Computed values

[RPBE] Ta2N (P-3m1) (remark: not checked against measurements): a-axis Drude plasma energy squared = 29.9 eV², square of the intraband plasma energy along the c axis = 47.2 eV²
[r²SCAN] amorphous InGaZnO4 of low density (4.75 g/cm³), Zn atom (bonded to 4 O; 3.15 Å from the defect) at an O vacancy holding one H (charge +1; as H on metal; the missing O was bonded to 1 In and 3 Zn; nearest metals Zn at 1.9 Å, In at 1.9 Å, Zn at 2.0 Å, Zn at 3.1 Å and Zn at 3.2 Å) (remark: such values missed their lab check; a learned potential made the glass): nuclear quadrupole coupling constant C_Q of ⁶⁷Zn = -8.2 MHz, EFG asymmetry parameter η = 0.65
[scalar-relativistic Hartree-Fock] isolated neutral Ti–Ta diatomic system, most stable electronic state found, E = 0 for the dissociated atoms (remark: not checked against measurements; lacks spin-orbit coupling, which matters here): V(r = 1 Å) = 136.5 eV, V(r = 1.1 Å) = 86.06 eV, V(r = 1.2 Å) = 54.66 eV, V(r = 1.3 Å) = 34.98 eV, V(r = 1.4 Å) = 22.06 eV, V(r = 1.5 Å) = 14.11 eV
[ωB97M-V//ωB97X-D3(BJ)] gaseous HfCl(OH)2, name: chlorodihydroxohafnium: cation energy change on optimisation from the neutral molecule's geometry = -0.25 eV, E(anion//anion) − E(anion//neutral) = -0.14 eV
[RPBE//rev-vdW-DF2] SiH3OC(CF3)(CHC(CF3)(O))* → SiH2OC(CF3)(CHC(CF3)(O))* + H* on Cu(111) (remark: it probably has a faster way to split; the reactant is unbound in this method, so this means little): activation energy (E_a) relative to the adsorbed reactant state = 0.14 eV
[CCSD(T)//ωB97X-D3(BJ)] the gas-phase dissociative electron attachment e⁻ + In(OH)3 → In(OH)2 + OH⁻ (remark: not checked against measurements): thermochemical onset at 0 K = 1.83 eV
[r²SCAN+rVV10] clean α-Al2O3(0001) surface, reaction Al* + TiCl4(g) → [1 Ti in Al's place, with 1 Cl adsorbed]* + AlCl3(g) at a top Al atom (originally bonded to 3 O), in-plane supercell area: 1.37 nm2 (remark: not checked against measurements): energy of reaction for the conversion = -0.71 eV
[DD-RSH-CAM] α-quartz SiO2 (P3221), O-site As (As_O) (remark: the carriers may be the host's own; a charge may not be stable; the host's gap may be too wide; this method missed its lab check): trap level E_t − E_v (4+/3+) = 2.48 eV, trap depth E_c − E_t (4+/3+) = 8.45 eV